bare monoclinic-phase ZrO<sub>2</sub> (-111) substrate, surface Zr atom (bonded to 7 O, and to O of the adsorbate; 1.5 Å below the adsorbate-free surface's top heavy atom) beside intact adsorbed O3, θ = 0.75 nm⁻² / HSE06 ΔSCF on r2SCAN+rVV10 geometries (remark: its lab check passed, but had no case like this; less sure for a transition metal in a compound) / core-level Zr 3d5/2 binding-energy shift (relative to the substrate's own line) 0.04 eV